r2SCAN shifted to the HSE06 gap predicts that trigonal TlBaIO6 in P-31c, No. 163 has a photon energy hν at the 1 per micron onset of direct absorption of 4.06 eV, a calculated absorption onset energy minus bandgap of 0.79 eV, a photon energy hν at the 10 per micron onset of direct absorption of 4.64 eV, a direct absorption coefficient at 589 nm of 0.00 per μm and an ideal solar conversion efficiency of a 0.5 micron thick PV cell without phonon-assisted absorption of 0.4 %.
DFT-HSE06 gives orthorhombic BiGe2Te4 in Cmcm, No. 63 a calculated band-gap energy of 0.00 eV.
DFT-r2SCAN gives monoclinic SnGe2O6 in C2/c, No. 15 a C11 of 138 GPa, a C12 of 57.2 GPa, a C13 of 19.5 GPa, a C22 of 146 GPa, a C23 of 55.0 GPa and a C33 of 158 GPa.
DFT-r2SCAN gives YNi3Al9 in R32 a 450 nm reflectance of 56 %, a 550 nm reflectance of 52 %, a 633 nm reflectance of 49 % and a 650 nm reflectance of 49 %.
DFT-r2SCAN predicts that monoclinic La2In2Ga in C2/m, No. 12 has a La 5d partial density of states at the Fermi level per eV per La atom of 0.91, a La 4f partial density of states at the Fermi level per eV per La atom of 0.065, an In 5s partial density of states at the Fermi level per eV per In atom of 0.018, an In 5p partial density of states at the Fermi level per eV per In atom of 0.35, a Ga 4s partial density of states at the Fermi level per eV per Ga atom of 0.018 and a Ga 4p partial density of states at the Fermi level per eV per Ga atom of 0.24.
r2SCAN+SOC gives Cd2PCl in I-42d a valence-band spin splitting Δ_v of 2 meV and an energy separation of the spin-split conduction bands of 0.00 meV.
DFT-r2SCAN predicts that orthorhombic Th2TiN4 in Cmce, No. 64 has an electron occupation of the 2p subshell per nitrogen atom of 4.0 and a mean energy of the filled nitrogen 2p states measured from the valence band edge of -2.66 eV.
DFT-r2SCAN gives orthorhombic RbIr2F11 in Ibam, No. 72 a formation enthalpy of -1.90 eV/atom.
DFT-r2SCAN gives rhombohedral LaIrSi2 in R-3m, No. 166 a calculated band-gap energy of 0.00 eV. In experiments on LaIrSi2 (oC16 (CeNiSi2 type), Cmcm), the band gap is 0 eV (a metal, no gap).
r2SCAN+rVV10 gives monoclinic La5As4Se in C2/m, No. 12 a La 5d partial density of states at the Fermi level per eV per La atom of 0.36, a La 4f partial density of states at the Fermi level per eV per La atom of 0.047, an As 4s partial density of states at the Fermi level per eV per As atom of 0.001, an As 4p partial density of states at the Fermi level per eV per As atom of 0.060 and a Se 4p partial density of states at the Fermi level per eV per Se atom of 0.036.
DFT-r2SCAN predicts that orthorhombic Sr3Zn3Al8 in Immm, No. 71 has an unscreened Drude plasma frequency ħω_p of 4.00 eV, a minimum Drude plasma frequency over polarization directions of 3.62 eV, a first (lowest) plasmon energy of 12.60 eV, a Q_LSP (−ε′/ε″) at 633 nm of 0.21, a solar absorptance of an opaque sample of 35 % and a T_lum (film thickness 10 nm) of 16 %.
DFT-r2SCAN predicts that LaYPt2 in Amm2 has an electron occupation of the 5d subshell per platinum atom of 9.0 and a DOS-weighted average of E − E_F over occupied Pt 5d states of -3.39 eV.
DFT-HSE06 gives Cs2Si(OH)6 in R-3 a calculated min. direct gap of 6.14 eV and a bandgap calculated with spin–orbit coupling (SOC) of 6.06 eV.
DFT-r2SCAN predicts that rhombohedral ScHfAs2 in R-3m, No. 166 has an absolute value of the nuclear quadrupole coupling constant of hafnium of 233 MHz, a highest ν_NQR(Hf) of 49.9 MHz, an EFG tensor eigenvalue V_zz for As of -0.25 ×10²¹ V/m², an EFG asymmetry (As) of 0.00, an absolute value of the nuclear quadrupole coupling constant of arsenic of 1.85 MHz and a highest ν_NQR(As) of 0.927 MHz.
DFT-r2SCAN predicts that LaMgAl in P-62m has an absorptive part of the interband relative permittivity at 0.5 eV of 41, an absorptive part of the interband relative permittivity at 0.75 eV of 39, an absorptive part of the interband relative permittivity at 1 eV of 45, an absorptive part of the interband relative permittivity at 1.25 eV of 39, an absorptive part of the interband relative permittivity at 1.5 eV of 40 and an absorptive part of the interband relative permittivity at 2 eV of 24.
DFT-r2SCAN predicts that tetragonal HfPt7 in I4/mmm, No. 139 has a Pt–Pt nearest-neighbor distance of 2.78 Å and a NN Hf–Pt separation of 2.80 Å.
DFT-r2SCAN predicts that tetragonal HfTi8 in I4/mmm, No. 139 has an average interband dielectric loss factor ε″ over the 800–2500 nm band of 31.
r2SCAN+rVV10 gives Cs2LiGaBi2 in Ibam a m_h* along a of 0.27 m_0, a m_h* along c of 0.62 m_0 and an effective mass of holes in the b direction of 3.6 m_0.
DFT-r2SCAN predicts that tetragonal Ti2NiCu in P4/mmm, No. 123 has a ρλ along the worst axis of 17.2 ×10⁻¹⁶ Ω m².
r2SCAN+rVV10 predicts that tetragonal SrSnF4 in P4/nmm, No. 129 has a conduction-band effective mass of 0.67 m_0.
r2SCAN+rVV10 gives monoclinic C13H11NOS in P2_1, No. 4 an electron occupation of the 2p subshell per nitrogen atom of 3.6, a mean energy of the filled nitrogen 2p states measured from the valence band edge of -5.98 eV, an electron occupation of the 3p subshell per sulfur atom of 3.7 and a mean energy of the filled sulfur 3p states measured from the valence band edge of -3.18 eV.
DFT-r2SCAN predicts that TlHgZrF7 in Cmcm has a NN Zr–F separation of 2.01 Å, a NN Hg–F separation of 2.28 Å and a NN Tl–F separation of 2.98 Å.
DFT-r2SCAN gives SrCaZn2Sn2 in P-3m1 a solar absorptance of an opaque sample of 47 %, a T_lum (film thickness 10 nm) of 19 %, a width of the hyperbolic region of 0.00 eV and an average interband dielectric loss factor ε″ over the 800–2500 nm band of 13.
DFT-r2SCAN predicts that orthorhombic LaY2Ni in Pnma, No. 62 has a ρλ along the worst axis of 58.1 ×10⁻¹⁶ Ω m² and a transport spin polarisation of -3 %.
r2SCAN+rVV10 predicts that Y4Bi2AsP in P2/m has a mean atoms-in-molecules (AIM) charge on Y of 1.76 e, a mean atoms-in-molecules (AIM) charge on Bi of -1.61 e, a mean atoms-in-molecules (AIM) charge on As of -1.88 e and a mean atoms-in-molecules (AIM) charge on P of -1.94 e.
DFT-r2SCAN predicts that orthorhombic Ca3IrZn2 in Pnma, No. 62 has a formation enthalpy of -0.38 eV/atom.
r2SCAN+U gives tetragonal RbSr2Cr2F11 in I4/mmm, No. 139 an in-plane (ab) electron effective mass of 7.4 m_0 and an effective mass of electrons along the crystallographic c axis of 2.8 m_0.
DFT-r2SCAN gives Fr2RbYbF6 in Fm-3m a magnetic moment of 0.10 μB/atom.
r2SCAN+rVV10 predicts that WO(P2O7) in Pnma has a bandgap pressure coefficient α_P of 38.9 meV/GPa, a calculated ∂E_g/∂(ln V) of -2.14 eV, a calculated direct-gap volume deformation potential a_V of -2.14 eV and an inverse volume compressibility of 54.9 GPa.
DFT-r2SCAN predicts that orthorhombic NaCuZrSe2S in Cmcm, No. 63 has a m_h* along a of 0.22 m_0, a m_h* along c of 1.1 m_0 and an effective mass of holes in the b direction of 4.5 m_0.
r2SCAN+U predicts that monoclinic Ba3CuPtO6 in C2/c, No. 15 has a magnetic ordering temperature in the mean-field approximation of 13 K, a Curie–Weiss temperature of -13 K, a magnon bandwidth of 6.5 meV and a maximum magnon propagation speed of 5.7 km/s.
DFT-r2SCAN gives orthorhombic CsCu3Sc2S5 in Cmcm, No. 63 an electron occupation of the 5p subshell per cesium atom of 6.0, a mean energy of the filled cesium 5p states measured from the valence band edge of -8.52 eV, an electron occupation of the 3d subshell per copper atom of 9.7, a mean energy of the filled copper 3d states measured from the valence band edge of -2.12 eV, an electron occupation of the 3d subshell per scandium atom of 1.7 and an electron occupation of the 3p subshell per sulfur atom of 5.0.